Task: estimate the r2SCAN ΔSCF on r2SCAN+rVV10 geometries result for a surface F atom (bonded to 2 Hf; 1.4 Å below the adsorbate-free surface's top heavy atom) beside intact adsorbed Ta(NMe2)5 on fluorinated ($\bar{1}$11) surface of monoclinic HfO$_2$ with 18.3 F atoms per nm² (adsorbate coverage of 0.76 per nm²) (remark: its lab check passed, but had no case like this; the surface is metastable, as it has a lower form; a bond of the surface opens).
Answer: binding energy E$_b$ of the fluorine 1s level with respect to the vacuum level of the surface without adsorbates (calibrated to one measured line) 693.10 eV

Task: estimate the r2SCAN ΔSCF on r2SCAN+rVV10 geometries result for an F atom (bonded to Si of the surface; accepting an H bond from N) of reacted NF3 (split into F2HN (with H from the slab, with no bond to the surface) and F (on Si)) on H-capped Si(110) with H bonded 1:1 to the top-layer Si atoms (adsorbate coverage of 0.80 per nm²) (remark: other products may be lower).
Answer: binding energy E$_b$ of the fluorine 1s level with respect to the vacuum level of the surface without adsorbates (calibrated to one measured line) 690.44 eV

Q: What does RPBE ΔSCF on r2SCAN+rVV10 geometries give for an F atom (bonded to Sn, and to Cu of the surface; one of 3 alike) of intact adsorbed SnF4 on pristine Cu(111) (adsorbate coverage of 1.14 per nm²) (remark: its lab check passed, but had no case like this; partly dissociated, with a bond stretched by over 18%)?
A: The F 1s binding energy (referenced to the Fermi level, calibrated to one measured line) is 683.59 eV.

Q: What does r2SCAN ΔSCF on r2SCAN+rVV10 geometries give for an F atom (in C5HF6O2, which has no bond to the surface; bonded to C; one of 6 alike) of reacted hexafluoroacetylacetone (enol) (split into C5HF6O2 (with no bond to the surface) and H (on N)) on GaN(0001) with 0.75 ML NH$_2$ and 0.25 ML NH$_3$ together capping every top Ga atom (adsorbate coverage of 0.95 per nm²) (remark: its lab check passed, but had no case like this; the slab has an unscreened polarization field; the slab's own field lowers the top's lines by roughly 0.2 eV against the substrate's; other products may be lower)?
A: The binding energy E$_b$ of the fluorine 1s level with respect to the vacuum level of the surface without adsorbates (calibrated to one measured line) is 692.08 eV.

Task: estimate the PBEsol ΔSCF on r2SCAN+rVV10 geometries result for an F atom (bonded to Cl) of intact adsorbed ClF3 on hydroxylated anatase TiO$_2$ (001) facet with 4.7 singly coordinated OH groups per nm² (adsorbate coverage of 0.78 per nm²) (remark: its lab check passed, but had no case like this; the real surface's full reconstruction is left out; partly dissociated, with a bond stretched by over 18%; less sure, as electrons probably drifted into a level that the hole pulls down).
Answer: binding energy E$_b$ of the fluorine 1s level with respect to the vacuum level of the surface without adsorbates (calibrated to one measured line) 689.53 eV

Q: What does PBEsol ΔSCF on r2SCAN+rVV10 geometries give for an F atom (bonded to 3 La of the surface) of reacted ClF3 (split into ClF (on La) and 2 × F (on La)) on pristine hexagonal La$_2$O$_3$(0001) (adsorbate coverage of 0.83 per nm²) (remark: its lab check passed, but had no case like this; other products may be lower; a little less sure, as it converged slowly)?
A: The binding energy E$_b$ of the fluorine 1s level with respect to the vacuum level of the surface without adsorbates (calibrated to one measured line) is 688.17 eV.

Task: estimate the r2SCAN ΔSCF result for an added F atom (bonded to 3 Hf at 2.14 to 2.65 Å and 1 Ti at 2.56 Å; 2.4 Å into the orthorhombic Hf0.5Zr0.5O2 from the electrode's outer plane that the polarization points towards) at interstitial F (2.4 Å into the orthorhombic Hf0.5Zr0.5O2 from the electrode's outer plane that the polarization points towards) in a stack of TiN(111)/o-Hf$_{0.5}$Zr$_{0.5}$O$_2$/TiN(111) capacitor with 5.6 excess O atoms/nm² (remark: atoms' shifts narrowly missed their lab check; one small model of the interface; the oxide has a head-to-head domain wall; the oxide's binding energies are probably too high).
Answer: F 1s BE (vs. E$_F$, calibrated to one measured line) 686.04 eV

Task: estimate the r2SCAN ΔSCF on r2SCAN+rVV10 geometries result for an F atom (in C2F2; bonded to C; F-C 1.34 Å) of reacted hexafluorobutadiene (split into C2F3 (on N and Si), C2F2 (on N and Si) and F (on Si)) on clean (0001) surface of β-Si$_3$N$_4$ (adsorbate coverage of 0.67 per nm²) (remark: its lab check passed, but had no case like this; the surface is metastable, as it has a lower form; other products may be lower).
Answer: binding energy E$_b$ of the fluorine 1s level with respect to the vacuum level of the surface without adsorbates (calibrated to one measured line) 692.42 eV

Q: What does r2SCAN ΔSCF on r2SCAN+rVV10 geometries give for an F atom (in F5W; bonded to W; F-W 1.85 Å; one of 2 alike) of the adsorbed product of the step WF6 → WF5* + F* on pristine Rh(111) (adsorbate coverage of 1.01 per nm²) (remark: its lab check passed, but had no case like this; the product may have lower forms)?
A: The F 1s binding energy (referenced to the Fermi level, calibrated to one measured line) is 684.41 eV.

Q: What does HSE06 ΔSCF on r2SCAN+rVV10 geometries give for an F atom (in ClF2; bonded to Cl; accepting an H bond from O) of reacted ClF3 (split into ClF2 (on O and Zn) and F (on Zn)) on hydroxylated wurtzite ZnO(0001) (5.6 bridging OH/nm²) (adsorbate coverage of 0.92 per nm²) (remark: its lab check passed, but had no case like this; the slab has an unscreened polarization field; the slab's own field lowers the top's lines by roughly 0.2 eV against the substrate's; other products may be lower; less sure, as electrons probably drifted into a level that the hole pulls down)?
A: The binding energy E$_b$ of the fluorine 1s level with respect to the vacuum level of the surface without adsorbates (calibrated to one measured line) is 688.07 eV.

Q: What does r2SCAN ΔSCF on r2SCAN+rVV10 geometries give for an F atom (bonded to H, and to Zr of the surface; donating an H bond to O) of intact adsorbed HF on monoclinic ZrO$_2$($\bar{1}$11) hydroxylated to 4.5 bridged OH groups/nm² (adsorbate coverage of 0.75 per nm²) (remark: its lab check passed, but had no case like this; at best metastable, as a reacted form is lower)?
A: The binding energy E$_b$ of the fluorine 1s level with respect to the vacuum level of the surface without adsorbates (calibrated to one measured line) is 690.26 eV.

Q: What does PBEsol ΔSCF on r2SCAN+rVV10 geometries give for an F atom (bonded to C, and to Mg of the surface; F-C 1.44 Å, F-surface Mg 2.22 Å; one of 2 alike) of intact adsorbed hexafluorobutadiene on clean MgO(100) (adsorbate coverage of 0.71 per nm²) (remark: its lab check passed, but had no case like this; at best metastable, as a reacted form is lower)?
A: The binding energy E$_b$ of the fluorine 1s level with respect to the vacuum level of the surface without adsorbates (calibrated to one measured line) is 691.04 eV.

Q: What does r2SCAN ΔSCF on HSE06 geometries give for an added F atom (bonded to 1 Hf at 2.11 Å and 1 Zn at 2.17 Å with an angle of 129°; 0.5 Å into the amorphous InGaZn4O7 from the interface) at an O vacancy with added 2 F (charge 0; 1.3 Å into the amorphous InGaZn4O7 from the interface) in a stack of a-HfO$_2$ on a-InGaZn$_4$O$_7$ (remark: atoms' shifts narrowly missed their lab check; one small model of the interface)?
A: The F 1s core-electron binding energy (CEBE) relative to E$_v$ of amorphous InGaZn$_4$O$_7$, after one-point calibration to experiment is 683.38 eV.

Q: What does HSE06 ΔSCF on r2SCAN+rVV10 geometries give for an F atom (in C5HF6O2; bonded to C; 3.2 Å above the adsorbate-free surface's top heavy atom; one of 3 alike) of reacted hexafluoroacetylacetone (enol) (split into C5HF6O2 (on Y) and H (on O)) on fluorinated (111) face of bixbyite-structured Y$_2$O$_3$ carrying 3.1 bridging fluorine atoms per square nanometer (adsorbate coverage of 0.52 per nm²) (remark: its lab check passed, but had no case like this; other products may be lower)?
A: The binding energy E$_b$ of the fluorine 1s level with respect to the vacuum level of the surface without adsorbates (calibrated to one measured line) is 693.41 eV.

Task: estimate the HSE06 ΔSCF on r2SCAN+rVV10 geometries result for an F atom (bonded to W; one of 6 alike) of intact adsorbed WF6 on AlN(10-10), with one NH2 on each top Al and one H on each top N (coverage 1.08 per nm²) (remark: its lab check passed, but had no case like this; at best metastable, as a reacted form is lower; a bond of the surface opens).
Answer: binding energy E$_b$ of the fluorine 1s level with respect to the vacuum level of the surface without adsorbates (calibrated to one measured line) 688.37 eV

Task: estimate the RPBE ΔSCF on r2SCAN+rVV10 geometries result for an F atom (in F4Ta; bonded to Ta, and to Si of the surface) of reacted TaF5 (split into F4Ta (on Si) and F (on Si)) on bare NiSi(010), in the setting Pnma, whose b is the shortest axis (coverage 0.89 per nm²) (remark: its lab check passed, but had no case like this; the thin slab distorts; the surface is metastable, as it has a lower form; other products may be lower).
Answer: F 1s binding energy (referenced to the Fermi level, calibrated to one measured line) 686.24 eV

Task: estimate the PBEsol ΔSCF on HSE06+D3(BJ) geometries result for an added F atom (bonded to 2 Al at 1.77 to 2.04 Å with an angle of 126°; 2.0 Å into the amorphous Al2O3 from the interface) at an O dangling bond (backed by two Al) with F in place of the O (charge 0; 2.0 Å into the amorphous Al2O3 from the interface) in a stack of amorphous Al2O3 on monolayer MoS2 (remark: atoms' shifts narrowly missed their lab check; one small model of the interface).
Answer: F 1s BE with respect to the VBM of monolayer MoS$_2$ (calibrated to one measured peak) 684.97 eV

Task: estimate the RPBE ΔSCF on r2SCAN+rVV10 geometries result for an F atom (bonded to Si, and to Ta of the surface; one of 3 alike) of intact adsorbed SiF4 on adsorbate-free cubic-phase TaN(100) with structural distortion (adsorbate coverage of 0.65 per nm²) (remark: its lab check passed, but had no case like this; the thin slab distorts; the surface is metastable, as it has a lower form; partly dissociated, with a bond stretched by over 18%; the slab is probably too thin, so it may be 0.4 eV off).
Answer: F 1s binding energy (referenced to the Fermi level, calibrated to one measured line) 685.72 eV

Task: estimate the r2SCAN ΔSCF on HSE06 geometries result for an added F atom (bonded to 1 Si at 1.61 Å; 1.8 Å into the amorphous SiO2 from the interface) at a Si dangling bond (backed by two O and one Si) with added F (charge 0; 1.6 Å into the amorphous SiO2 from the interface) in a stack of SiO2 on Si(111) (remark: atoms' shifts narrowly missed their lab check; one small model of the interface).
Answer: F 1s BE (vs. Si VBM, calibrated to one measured peak) 686.21 eV

Task: estimate the HSE06 ΔSCF on r2SCAN+rVV10 geometries result for an F atom (in C2F3O2; bonded to C; one of 3 alike) of the adsorbed product of the step OH* + CF3COOH → O2CCF3* + H2O on hydroxylated rutile SnO2(110), with 4.7 terminal OH and 4.7 bridging OH per nm² (coverage 0.78 per nm²) (remark: its lab check passed, but had no case like this; the product may have lower forms).
Answer: binding energy E$_b$ of the fluorine 1s level with respect to the vacuum level of the surface without adsorbates (calibrated to one measured line) 693.10 eV

Q: What does PBEsol ΔSCF on r2SCAN+rVV10 geometries give for an F atom (in F3Si; bonded to Si) of reacted SiF4 (split into F3Si (on Ta) and F (on Ta)) on pristine Ta(110) (adsorbate coverage of 0.81 per nm²) (remark: its lab check passed, but had no case like this; other products may be lower)?
A: The F 1s binding energy (referenced to the Fermi level, calibrated to one measured line) is 685.91 eV.

Q: What does r2SCAN ΔSCF on r2SCAN+rVV10 geometries give for an F atom (in CH3F4W; bonded to W; accepting an H bond from O; one of 4 alike) of the adsorbed product of the step O-WF5* + AlMe3 → O-WMeF4* + AlMe2F (earlier: WF6 binds at O-H and loses F as HF) on (101)-oriented α-cristobalite SiO$_2$ with a single-silanol surface concentration of 4.9 × 10¹⁴ cm⁻² (adsorbate coverage of 0.61 per nm²) (remark: its lab check passed, but had no case like this; the product may have lower forms)?
A: The binding energy E$_b$ of the fluorine 1s level with respect to the vacuum level of the surface without adsorbates (calibrated to one measured line) is 691.29 eV.

Task: estimate the HSE06 ΔSCF on r2SCAN+rVV10 geometries result for an F atom (in F5W; bonded to W; F-W 1.90 Å; one of 4 alike) of the adsorbed product of the step WF6 → WF5* + F* on clean InAs(110) (adsorbate coverage of 0.64 per nm²) (remark: its lab check passed, but had no case like this; the product may have lower forms; less sure, as electrons probably drifted into a level that the hole pulls down).
Answer: binding energy E$_b$ of the fluorine 1s level with respect to the vacuum level of the surface without adsorbates (calibrated to one measured line) 689.97 eV

Q: What does PBEsol ΔSCF on r2SCAN+rVV10 geometries give for an F atom (bonded to C; F-C 1.38 Å; one of 4 alike) of intact adsorbed hexafluorobutadiene on pristine Al(111) (adsorbate coverage of 0.91 per nm²) (remark: its lab check passed, but had no case like this; at best metastable, as a reacted form is lower)?
A: The F 1s binding energy (referenced to the Fermi level, calibrated to one measured line) is 685.92 eV.